1. Ti4CN3 (space group R-3m, rhombohedral), (11-20) surface plane, film thickness 6.0 Å: r²SCAN electronic DOS in a window of about ±0.2 eV centered on the Fermi energy 0.532 states/eV per atom
2. ordered In0.5Sc0.25Al0.25N (space group Cm, monoclinic): LDA calculated E_gap 1.3 eV
3. HfSTe, 2D sheet, in-plane strain εxx = εyy = +2%: PBE electron affinity (EA) 4.6 eV
4. HPbOCl (space group C2/m), sheet, 1 layer: LDA electron affinity (EA) 3.0 eV
5. TaMoC2 (space group P-6m2, hexagonal): PBEsol average volume per atom 11 Å3/atom
6. ZnSnPAs (space group Cc, monoclinic), (010) surface plane, film thickness 4.1 Å: PBE ionization potential 5.2 eV
7. Sr2PdO3 (space group Immm, orthorhombic), neutral palladium self-interstitial, relative to the pure elements, supercell of 30 atoms: r²SCAN formation energy 3.6 eV
8. ordered AsSbSe0.5Te2.5 (space group Cm, monoclinic), neutral tellurium vacancy defect (site 3 of 5), relative to the pure elements, supercell of 30 atoms: PBE formation energy 1.2 eV